{"formula": "BaAu2SiSe3S", "sg": "P1", "xc": "r2SCAN+rVV10 and r2SCAN", "strongest IR peak position [cm⁻¹]": 392, "integrated intensity of the strongest infrared absorption band [km/mol]": 467, "total IR intensity [km/mol]": 1544, "highest polar LO phonon frequency [cm⁻¹]": 498}
{"formula": "Tb2TiO5", "sg": "Pnma", "xc": "r²SCAN", "strongest IR peak position [cm⁻¹]": 335, "integrated intensity of the strongest infrared absorption band [km/mol]": 1514, "total IR intensity [km/mol]": 8014, "highest polar LO phonon frequency [cm⁻¹]": 883}
{"formula": "MgCdSeS", "sg": "R3m", "xc": "r2SCAN+rVV10 and r2SCAN", "strongest IR peak position [cm⁻¹]": 313, "integrated intensity of the strongest infrared absorption band [km/mol]": 514, "total IR intensity [km/mol]": 1111, "highest polar LO phonon frequency [cm⁻¹]": 356}
{"formula": "SrAg6O4", "sg": "Pnna", "xc": "r²SCAN", "strongest IR peak position [cm⁻¹]": 442, "integrated intensity of the strongest infrared absorption band [km/mol]": 664, "total IR intensity [km/mol]": 3689, "highest polar LO phonon frequency [cm⁻¹]": 531}
{"formula": "chalcopyrite AgGaS2", "xc": "r²SCAN", "strongest IR peak position [cm⁻¹]": 314, "integrated intensity of the strongest infrared absorption band [km/mol]": 480, "total IR intensity [km/mol]": 1097, "highest polar LO phonon frequency [cm⁻¹]": 389}
{"formula": "Co3AsO8", "sg": "C2/m", "xc": "r2SCAN+U and HSE06", "strongest IR peak position [cm⁻¹]": 562, "integrated intensity of the strongest infrared absorption band [km/mol]": 1731, "total IR intensity [km/mol]": 8115, "highest polar LO phonon frequency [cm⁻¹]": 710}
{"formula": "AgIn5Te8", "sg": "P-42m", "xc": "r2SCAN+rVV10 and r2SCAN", "strongest IR peak position [cm⁻¹]": 171, "integrated intensity of the strongest infrared absorption band [km/mol]": 469, "total IR intensity [km/mol]": 1780, "highest polar LO phonon frequency [cm⁻¹]": 191}
{"formula": "SrTm2O4", "sg": "Pnma", "xc": "r²SCAN", "strongest IR peak position [cm⁻¹]": 268, "integrated intensity of the strongest infrared absorption band [km/mol]": 1784, "total IR intensity [km/mol]": 5226, "highest polar LO phonon frequency [cm⁻¹]": 630}
{"formula": "Ba3Hf2O7", "sg": "I4/mmm", "xc": "r²SCAN", "strongest IR peak position [cm⁻¹]": 267, "integrated intensity of the strongest infrared absorption band [km/mol]": 2782, "total IR intensity [km/mol]": 12533, "highest polar LO phonon frequency [cm⁻¹]": 685}
{"formula": "Zr9VO20", "sg": "P1", "xc": "r2SCAN+U and HSE06", "strongest IR peak position [cm⁻¹]": 456, "integrated intensity of the strongest infrared absorption band [km/mol]": 8408, "total IR intensity [km/mol]": 36983, "highest polar LO phonon frequency [cm⁻¹]": 783}
{"formula": "InSnF7", "sg": "P2_1/c", "xc": "r²SCAN", "strongest IR peak position [cm⁻¹]": 582, "integrated intensity of the strongest infrared absorption band [km/mol]": 376, "total IR intensity [km/mol]": 2278, "highest polar LO phonon frequency [cm⁻¹]": 668}
{"formula": "K2CrOF5", "sg": "Cmcm", "xc": "r2SCAN+U and HSE06", "strongest IR peak position [cm⁻¹]": 582, "integrated intensity of the strongest infrared absorption band [km/mol]": 471, "total IR intensity [km/mol]": 1958, "highest polar LO phonon frequency [cm⁻¹]": 1019}
{"formula": "CrVF6", "sg": "R-3", "xc": "r2SCAN+U and HSE06", "strongest IR peak position [cm⁻¹]": 519, "integrated intensity of the strongest infrared absorption band [km/mol]": 1825, "total IR intensity [km/mol]": 3441, "highest polar LO phonon frequency [cm⁻¹]": 706}
{"formula": "Mg14ZnNiO16", "sg": "P4/mmm", "xc": "r2SCAN+U and HSE06", "strongest IR peak position [cm⁻¹]": 401, "integrated intensity of the strongest infrared absorption band [km/mol]": 9279, "total IR intensity [km/mol]": 19061, "highest polar LO phonon frequency [cm⁻¹]": 707}
{"formula": "CaNb3O8", "sg": "Cm", "xc": "PBEsol+U", "strongest IR peak position [cm⁻¹]": 424, "integrated intensity of the strongest infrared absorption band [km/mol]": 2420, "total IR intensity [km/mol]": 17380, "highest polar LO phonon frequency [cm⁻¹]": 970}
{"formula": "KErO2", "sg": "R-3m", "xc": "r²SCAN", "strongest IR peak position [cm⁻¹]": 252, "integrated intensity of the strongest infrared absorption band [km/mol]": 1860, "total IR intensity [km/mol]": 2415, "highest polar LO phonon frequency [cm⁻¹]": 529}